Calculated properties

Calculations on orthorhombic As₃Sc₄Te (space group Cmmm) with PBEsol yield a formation energy per atom of -1.39 eV atom⁻¹.